Crystal & Space group & Method & Result \\
\hline
TiLuGe & P4/nmm & r²SCAN & C11 155 GPa; C12 87.8 GPa; C13 52.6 GPa; C33 200 GPa; C44 65.5 GPa; C66 105 GPa \\
Pt9PdSb2 & P4/mmm & r²SCAN & per-atom electron population of the occupied Pd(4d) states 9.3; occupied Pd 4d band center relative to the Fermi level -2.40 eV; per-atom electron population of the occupied Pt(5d) states 9.0; occupied Pt 5d band center relative to the Fermi level -3.34 eV; per-atom electron population of the occupied Sb(5s) states 1.7; occupied Sb 5s band center relative to the Fermi level -10.20 eV \\
Fe3Cr2TiP6O24 & P1 & r2SCAN+U & ΔHf -2.36 eV/atom \\
NiBaF6 & R-3m & r2SCAN+U & bulk modulus B 59 GPa \\